Computed values

An O atom (bonded to 3 In and 1 Zn at 2.00 to 2.17 Å) in amorphous multicomponent oxide with In, Ga and Zn cations in a mole ratio of 4:1:1 (quenched structure 6, no defects) was studied in LAK on r2SCAN geometries (remark: such values missed their lab check; a learned potential made the glass), where its oxygen-17 quadrupolar coupling C_Q equals 1.86 MHz.
A nitrogen–vacancy defect pair (N_O–V_In) in bixbyite In2O3 in Ia-3 (charge 0, spin 1, on the In site with 6 O at a mean 2.19 Å, about C1 symmetry, nucleus: In with 5 O at 2.09 to 2.18 Å, 3.47 Å from the atom with the most spin) was studied in DD-PBE0 on HSE06 geometries (remark: the isotropic part lacks core polarization), where its isotropic part of the ¹¹⁵In hyperfine interaction equals 10.0 MHz and its axial component of the ¹¹⁵In hyperfine tensor, (A∥ − a_iso)/2 equals 2.97 MHz.
The band of the O-H stretch of OH bonded to two Hf (2 modes per cell) at the reacting site before the step O-H* + HfCp2Cl2 → O-Hf(C5H5)2Cl* + HCl on hydroxylated m-HfO2(-111) surface (OH coverage: 2.3 nm⁻² terminal, 2.3 nm⁻² bridging) (1.3 nm² per periodic cell) was studied in rev-vdW-DF2 (remark: other bonds also changed, which the equation doesn't show), where its average interatomic distance in the bonds that stretch equals 0.975 Å.
Within LAK on r2SCAN geometries, a Ga atom (bonded to 4 O at 1.81 to 1.90 Å) (the higher in coupling of 2 such) in amorphous In-Ga-O with In:Ga = 1:2 (quenched structure 6, no defects) (remark: such values missed their lab check; a learned potential made the glass) is found to have a ⁷¹Ga quadrupole coupling C_Q (eQV_zz/h) of -15.0 MHz.
An O atom (bonded to 1 Ga and 2 Zn; 3.31 Å from the defect) at interstitial H (charge +1; as a hydroxyl; nearest metals Ga at 2.3 Å, Zn at 2.4 Å, Zn at 2.4 Å, Ga at 2.7 Å and Zn at 2.7 Å) in amorphous In-Ga-Zn oxide (In:Ga:Zn = 1:3:2) was studied in LAK on r2SCAN geometries (remark: such values missed their lab check; a learned potential made the glass), where its oxygen-17 quadrupolar coupling C_Q equals 3.89 MHz.
Within DFT-r2SCAN, an O atom (bonded to 1 Ga and 3 Zn; 3.40 Å from the defect) at an O vacancy (charge 0; the missing O was bonded to 4 Zn; nearest metals Zn at 1.6 Å, Zn at 1.7 Å, Zn at 1.9 Å, Zn at 2.4 Å and Zn at 3.1 Å) in amorphous Ga-Zn-O with Ga:Zn = 1:5 (remark: such values missed their lab check; a learned potential made the glass) is found to have an oxygen-17 quadrupolar coupling C_Q of 4.99 MHz and a quadrupolar asymmetry of 0.43.
Within LAK on r2SCAN geometries, an O atom (bonded to 1 Ga and 2 Zn at 1.81 to 2.04 Å) in amorphous Ga-Zn oxide (Ga:Zn = 2:1) (defect-free, quenched sample 7) (remark: such values missed their lab check; a learned potential made the glass; the sign means little, as η is near 1) is found to have an oxygen-17 quadrupolar coupling C_Q of 3.19 MHz.
Within rev-vdW-DF2, the (C_Se)_2 complex on adjacent sites across the thickness of a free-standing 2H-WSe2 single layer (remark: a lower bound, as the guest's own compounds aren't counted; not checked against measurements) is found to have a formation energy of the defect in its neutral state, W-rich, with C from graphite of 4.24 eV and a formation energy of the defect in its neutral state, Se-rich, with C from graphite of 5.72 eV.
The reaction Si-C + H2S → Si-SH + H-C of one molecule with one Si-C bond in amorphous SiOCN (hydrogen content 11 at.%, cell composition Si40O40N18C10H14) (at a representative 1.86 Å Si–C bond, attacked Si coordinated by 2 O, 1 N and 1 C, leaving C by 2 H and 2 Si at 109°, 110° and 112° to the bond) was studied in PBE0-D3(BJ) on r2SCAN+rVV10 geometries (remark: barely checked against measurements; the glass is a bond-switching model; probably about 0.2 eV too low, to judge by coupled cluster on molecules), where its energy of the transition state with respect to the separated reactants (free molecule and glass) equals 2.53 eV and its barrier height from the molecule's lowest-energy configuration adjacent to the bond equals 3.19 eV.
aqueous Si-Si bond oxidation by H2O2 with added HF in the SiH2(OH)-SiH3 cluster used to model silicon (microsolvated by 3 additional waters, 1 M etchant with its components preassociated, oxidation via a stepwise route) was studied in ωB97M-V/SMD//B3LYP-D4 (remark: this method missed its lab check), where its ΔG‡ at 25 °C (maximum rise in G from the reactants or any prior minimum) equals 99.8 kJ mol⁻¹ and its log10(k_Eyring/s⁻¹) per bond at 25 °C with 1 mol/L pre-associated etchant equals -4.7.
A cobalt-on-hafnium substitution (Co_Hf) in CdI2-type HfS2 (chemical potentials referenced to the elemental phases) was studied in rev-vdW-DF2 with HSE06 band edges (remark: not checked against measurements), where its defect formation enthalpy with the Fermi energy at midgap equals 4.78 eV and its q minimizing the formation energy E_f(q) at EF = Eg/2 above the VBM equals -1 e.
the aqueous cleavage of the Si-H bond of SiH2(GeH3)-H (a cluster model of SiGe) by F⁻ with NH4⁺ (3 further explicit waters, etchant at 1 mol/L, its parts already together, associative path) was studied in DLPNO-CCSD(T)/CBS//B3LYP-D4 plus ωB97M-V/SMD solvation (remark: this method missed its lab check; the change with temperature is unreliable), where its log10(k_Eyring/s⁻¹) per bond at 80 °C with 1 mol/L pre-associated etchant equals -3.7.
The etch step *RuO3 + *O → RuO4(g) (the Ru is an adatom, and takes O from the terrace) on O-covered Ru(0001) (4.0 O atoms per nm² on the terrace) (1.01 nm² slab cell) was studied in rev-vdW-DF2//r2SCAN+rVV10 (remark: not checked against measurements), where its E_rxn to the adsorbed product (lowest-energy configuration found) equals 0.55 eV.
Within DFT-PBEsol, a freestanding nanowire (growth direction [110], diameter 0.87 nm) of cubic Co in Fm-3m (longitudinal transport at 300 K, 14 atoms per period) (remark: not checked against measurements; a lower magnetic state may have been missed) is found to have a ballistic conductance Gb of 9.81 G₀, a conductance per unit cross-section in the ballistic limit of 1.28 ×10¹⁵ S/m², a ballistic conductance per area normalized to the bulk value of 0.771, a conductivity normalised by its bulk value at the same constant τ of 0.934 and a ratio of majority-spin to total ballistic conductance of 49 %.
interstitial H in amorphous In-La oxide (In:La = 5:1) (mean over sites, Fermi level at the conduction band minimum, against ½H2) was studied in HSE06 (relaxed in HSE06) (remark: a learned potential made the glass; not checked against measurements), where its E^f (q = +1) equals -0.77 eV and its E_f (q = -1, hydride only at q = -1) equals 1.14 eV.
A lithium–vacancy defect pair (Li_Al–V_N) in AlN (charge +2, spin 1/2, about Cs symmetry, nucleus: N with 3 Al at 1.82 to 1.85 Å and 1 Li at 1.86 Å, 3.31 Å from the atom with the most spin, mean of 2 alike) was studied in DFT-HSE06, where its ¹⁴N HFC principal value Aii (lowest in magnitude) equals 0.85 MHz, its nitrogen-14 hyperfine interaction tensor eigenvalue with the middle absolute value equals 0.90 MHz, its largest-magnitude principal value of the ¹⁴N hyperfine tensor equals 8.51 MHz and its core-polarization contribution to the ¹⁴N isotropic hyperfine coupling constant equals -2.44 MHz.
Within r2SCAN-D4//ωB97X-D3(BJ), the gas-phase protolysis MoBr4 + HN(CH3)2 → Mo(N(CH3)2)Br3 + HBr (remark: the same calculation in ωB97M-V missed its lab check on transition metals' reaction enthalpies) is found to have an enthalpy change from reactants to products at 298 K of 18.4 kJ mol⁻¹.
the surface reaction MoOCl4(ads) + Al(ads) → MoOCl3(ads) + AlCl(ads) on Mo(321) bearing 5.4 preadsorbed Al per nm² (slab cell with a surface area of 1.11 nm²) was studied in r2SCAN+rVV10//rev-vdW-DF2 (remark: the same calculation in rev-vdW-DF2 missed its lab check on clean surfaces' barriers; the clean surface's value is doubtful; only an estimate, as no saddle converged), where its TS energy shift, covered minus clean surface, gas-referenced equals 2.79 eV.
Within TASK, S on Si's site near the interface of pseudomorphic Si0.75Ge0.25 on Si(001) (2.1 Å on the Si side of interface 1, site bonded to 4 Si atoms) (remark: one site in one model; the same calculation in HSE06 missed its lab check) is found to have a defect transition level (+2/+1) above EV of Si0.75Ge0.25 of 0.01 eV and a defect transition level (+1/0) above EV of Si0.75Ge0.25 of 0.61 eV.
The band of the bend of SiH bonded to Ge and two Si (2 modes per cell) beside the reacting site before the step Si2H6(g) → Si2H5* + H* (at two bonded surface atoms (bare Si and bare Ge)) on H/Si(110) (H-capped everywhere but the reacting site) (1.3 nm² per periodic cell) was studied in rev-vdW-DF2 (remark: not checked against measurements), where its IIR per cell (E ⊥ surface) equals 1.4 km/mol.
The reaction B(C2H5)3(g) → B(C2H5)2* + C2H5* (dissociative adsorption; B(C2H5)2 goes to the N rest atom and C2H5 to the Ga adatom) at an adatom and the nearest rest atom (bare Ga and bare N) on clean GaN(000-1)-2×2 with Ga adatoms (1.05 nm² cell) was studied in transition-state theory on HSE06-D3(BJ)//r2SCAN+rVV10 (remark: r2SCAN+rVV10 missed its lab check on barriers), where its log10 of the rate constant in s⁻¹ from the adsorbed state at 700 °C equals 11.7, its log10 of the rate constant in s⁻¹ from the adsorbed state at 900 °C equals 12.0 and its log10 of the rate constant in s⁻¹ from the adsorbed state at 1100 °C equals 12.2.
The band of the rock of CH3 bonded to Si (mixed with the antisymmetric Si-C stretch of CH3 bonded to Si; the 2nd highest in wavenumber of 3 such; 2 modes per cell) at the reacting site after the step O-H* + SiMe3(NMe2) → O-SiMe3* + HNMe2 on hydroxylated α-quartz SiO2(10-10) with 7.6 vicinal Si–OH per nm² (1.3 nm² per periodic cell) was studied in DFT-PBEsol (remark: not checked against measurements; the product may have lower forms; rough, from few k-points), where its IR intensity per cell summed over both in-plane directions equals 87 km/mol.
Within rev-vdW-DF2//r2SCAN+rVV10, F/4H-SiC(11-20) at 14.9 F per nm², starting from the bare surface (1.07 nm² slab cell) (remark: a rebuilt layer, which a real surface needn't reach; r2SCAN+rVV10 missed its lab check on level shifts) is found to have a modification-induced vacuum level shift, measured against the potential deep inside the slab of 1.88 eV.
N in-diffusion at Al/Ru-terminated RuAl(110) (1.3 N nm⁻², initial state: lowest-energy site ≤ 2.15 Å deep, final state: lowest-energy site 2.15–4.3 Å deep) was studied in rev-vdW-DF2 (remark: not checked against measurements), where its overall electronic energy barrier (w/o ZPVE) equals 1.45 eV, its ZPE correction to Ea equals -0.03 eV and its pre-exponential factor k0 of the rate coefficient at 300 °C equals 8.9e+12 s⁻¹.
Within DD-PBE0, Cl on O's site in amorphous In-Ga-Zn oxide (In:Ga:Zn = 1:1:2) (at an O site originally bonded to Ga at 1.90 Å, Zn at 2.08 Å, In at 2.09 Å, Zn at 2.25 Å) (remark: a learned potential made the glass; not checked against measurements; one site in one model; one of its charges may have a lower form; a lower form exists; includes a lasting rearrangement of the glass) is found to have a (−/+) charge transition level below the CBM of -0.17 eV.
Within transition-state theory on RPBE-D3(0) on r2SCAN+rVV10 geometries, one He atom on suspended single-layer 1H-MoS2 with one upper-face S replaced by O (remark: not checked against measurements; rough, by a factor of ten or more; no tunnelling) is found to have a decadic logarithm of the sheet penetration rate (s⁻¹ per opening, from free gas at 1 bar, 25 °C) of -90.4 and a decadic logarithm of the sheet penetration rate (s⁻¹ per opening, from free gas at 1 bar, 400 °C) of -36.3.
Within r2SCAN with a full core hole, an O atom (neighbours Ga at 1.84 Å (which has 4 O), In at 2.13 Å (5 O), In at 2.18 Å (6 O); 2.51 Å from the defect) at an O vacancy (charge 0; the missing O was bonded to 1 In and 2 Ga; nearest metals Ga at 1.5 Å, Ga at 1.7 Å, In at 2.2 Å, Ga at 3.5 Å and Ga at 3.6 Å) in amorphous In-Ga oxide (In:Ga = 1:5) (remark: such values missed their lab check; a learned potential made the glass) is found to have an O K-edge XANES onset shift (same atom, with defect minus without) of -0.43 eV and a shift in the center of gravity of the O K-edge absorption relative to the same atom without the defect of -0.18 eV.
The reaction Si-O + NH3 → Si-NH2 + H-O of one molecule with one Si-O bond in Zn2SiO4 glass (average of 3 typical bonds) was studied in PBE0-D3(BJ) on r2SCAN+rVV10 geometries (remark: the same calculation in r2SCAN+rVV10 missed its lab check on reaction energies; a learned potential made the glass; the search is unsure in glasses with a metal; at some sites the attacked bond doesn't fully break), where its reaction energy ΔE referenced to the isolated molecule and the bare glass, negative if favorable equals 1.36 eV.
Within harmonic transition-state theory on RPBE//rev-vdW-DF2, the decomposition of adsorbed Rh(CH2CHCH2)(CO)2 to adsorbed Rh(CO)2 and CH2CHCH2 over Al/Rh-terminated RhAl(110) with 15.8 preadsorbed rhodium atoms per square nanometer (slab cell with a surface area of 1.01 nm²) (remark: it may split as it lands; the saddle is mainly another motion than the bond's breaking; may be too fast, as any rise to the separated fragments isn't counted) is found to have a decadic logarithm of the forward rate coefficient in s⁻¹ at 200 °C of -3.6, a decadic logarithm of the forward rate coefficient in s⁻¹ at 300 °C of -0.8 and a decadic logarithm of the forward rate coefficient in s⁻¹ at 400 °C of 1.2.
Within DFT-HSE06, a platinum-on-aluminum substitution (Pt_Al) in luzonite Ga3AlAs4 in P-43m (ordered phase of the alloy) (remark: a lower state may be missing) is found to have a luminescence band width at 300 K for capture of an electron by the defect with charge 0 of 0.23 eV.
Within binary-encounter-Bethe (BEB) theory on G0W0 levels//ωB97X-D3(BJ), gaseous W(OH)3 (name: trihydroxotungsten) (remark: not checked against measurements; a ground state's spin is unsure) is found to have a total cross section for ionization by electron impact at 8 eV of 0.0578 Å², a total cross section for ionization by electron impact at 10 eV of 0.529 Å², a total cross section for ionization by electron impact at 12 eV of 1.06 Å², a total cross section for ionization by electron impact at 15 eV of 2.51 Å², a total cross section for ionization by electron impact at 20 eV of 5.01 Å² and a total cross section for ionization by electron impact at 30 eV of 8.39 Å².
lanthanum on hafnium's site in a stack of monoclinic HfO2(010) sandwiched between TiN(001) electrodes with 7.5 more oxygen atoms per nm² (within the monoclinic HfO2 layer, d = 5.7 Å from the electrode's outermost plane, interface 1, 7 O neighbours, 9.4×10¹³ cm^-2) was studied in DFT-HSE06 (remark: one site in one model), where its defect charge q for the Fermi level at that of the electrode equals -1 e, its defect-induced gain in Bader electrons of the electrode equals -0.35, its shortest bond length of the La atom, to O equals 2.220 Å and its net Bader charge of the La atom equals 2.17 e.